The reaction H* + H* → H2(g) (recombinative desorption) at two top atoms that face each other across a trough (Ge-H and Ge-H) on hydrogen-passivated germanium (110) surface (in-plane supercell area 1.36 nm²) was studied in transition-state theory on HSE06-D3(BJ)//r²SCAN+rVV10 (remark: r2SCAN+rVV10 missed its lab check on barriers), where its log10 of the rate constant of crossing the barrier in s⁻¹ (300 °C) equals -0.9, its log10 of the rate constant of crossing the barrier in s⁻¹ (400 °C) equals 1.4 and its log10 of the rate constant of crossing the barrier in s⁻¹ (500 °C) equals 3.2.